Simulation summary

At the PBEsol level, Hf2NiCu [#38] (under biaxial strain of +1% in the (001) plane) shows a N(E) within ~0.2 eV of E_F of 0.967 states/eV per atom, a mean Fermi speed of 2.264 10⁵ m/s and an E_strain of 1.649 meV per atom.
At the WC level, InNaO [#123] (under biaxial strain of +1.5% in the (110) plane) shows a N(E) within ~0.2 eV of E_F of 0.221 states/eV per atom.
At the GFN1-xTB (tight binding) level, CSi3 [#156] (under biaxial strain of -0.5% in the (0001) plane) shows a N(E) within ~0.2 eV of E_F of 0.138 states/eV per atom, an E_strain of 0.656 meV per atom and an average in-plane stress (σ_xx + σ_yy)/2 (tensile > 0) of -1.121 GPa.
According to PBEsol, MnFe6Pt [#65] has a N(E) within ~0.2 eV of E_F of 1.048 states/eV per atom, an electron spin polarization in an energy window around E_F of 17.66 % and a maximum local spin moment of 2.477 μB.
At the r2SCAN level, Pt2Si [P-62m] (+1.2% uniaxial strain along [0001]) shows a N(E) within ~0.2 eV of E_F of 0.199 states/eV per atom, an E_strain of 0.844 meV per atom and a uniaxial stress (tension positive) of 1.441 GPa.
According to PBE, Hf2TaC3 [#139] has a N(E) within ~0.2 eV of E_F of 0.220 states/eV per atom, a G_VRH of 205.8 GPa, an E_VRH of 491.7 GPa, a stiffness matrix element C11 of 531.7 GPa, a stiffness matrix element C12 of 157.2 GPa and a stiffness matrix element C13 of 111.5 GPa.
At the PW91 level, D019 WCo3 shows a N(E) within ~0.2 eV of E_F of 0.660 states/eV per atom, an electron spin polarization in an energy window around E_F of -15.28 % and a maximum local spin moment of 0.346 μB.
At the revPBE level, TaMoSe4 [#187] (under biaxial strain of +2% in the (0001) plane) shows a N(E) within ~0.2 eV of E_F of 0.428 states/eV per atom.
At the SCAN level, Ge2C3 [R3m] shows a N(E) within ~0.2 eV of E_F of 0.121 states/eV per atom.
At the RPBE level, GeSiC [#44] (under biaxial strain of -2% in the (001) plane) shows a N(E) within ~0.2 eV of E_F of 0.151 states/eV per atom.
According to WC, Au3In2Sn [#12] has a N(E) within ~0.2 eV of E_F of 0.295 states/eV per atom.
According to PBEsol, ordered Ta0.5Nb0.5C [#156] (lattice parameters set to TaNbN2 values) has a N(E) within ~0.2 eV of E_F of 0.673 states/eV per atom and a mean Fermi speed of 4.048 10⁵ m/s.
At the PBEsol level, a freestanding sheet of TiSnTaSe6 (lattice parameters set to TiSnTaS6 values) shows a N(E) within ~0.2 eV of E_F of 0.273 states/eV per atom.
According to r2SCAN, Ta5Nb [#10] has a N(E) within ~0.2 eV of E_F of 1.245 states/eV per atom.
According to r2SCAN+rVV10, SnHg2SeTe2 [P3m1] has a N(E) within ~0.2 eV of E_F of 0.244 states/eV per atom.
At the r2SCAN level, Ir3PdGeSi3 [#6] shows a N(E) within ~0.2 eV of E_F of 0.222 states/eV per atom.
According to LAK, MnP-type FeAs (under biaxial strain of +0.75% in the (100) plane) (remark: doubtful) has a N(E) within ~0.2 eV of E_F of 0.078 states/eV per atom.
According to PBE, body-centered cubic Ti has a N(E) within ~0.2 eV of E_F of 2.308 states/eV per atom and a mean Fermi speed of 2.950 10⁵ m/s.
At the optB88-vdW level, Fe3NiB4 [#6] (ε_biax = +2.4% in the (010) plane, all other strains zero) shows a N(E) within ~0.2 eV of E_F of 0.619 states/eV per atom, an electron spin polarization in an energy window around E_F of -54.42 % and a maximum local spin moment of 1.098 μB.
At the LDA level, Fe2Co3Ag3 [#99] (lattice parameters set to Fe2Co3Cu3 values) shows a N(E) within ~0.2 eV of E_F of 0.763 states/eV per atom, an electron spin polarization in an energy window around E_F of -41.23 % and a maximum local spin moment of 2.525 μB.
According to r2SCAN, ordered W0.5Mo0.5 [#38] (uniaxial strain ε = -1.5% along [010]) has a N(E) within ~0.2 eV of E_F of 0.488 states/eV per atom.
According to r2SCAN, TaRuIrCo [#47] (uniaxial strain ε = +0.8% along [100]) has a N(E) within ~0.2 eV of E_F of 0.796 states/eV per atom, a mean Fermi speed of 4.050 10⁵ m/s, an E_strain of 0.628 meV per atom and a uniaxial stress (tension positive) of 1.888 GPa.
At the PBE level, HfMoS4 [Pm] (-2% biaxial strain in the (001) plane) shows a N(E) within ~0.2 eV of E_F of 0.510 states/eV per atom.
At the PBE level, cubic SrVO3 (under biaxial strain of +1% in the (111) plane) shows a N(E) within ~0.2 eV of E_F of 0.317 states/eV per atom and a maximum local spin moment of 0.000 μB.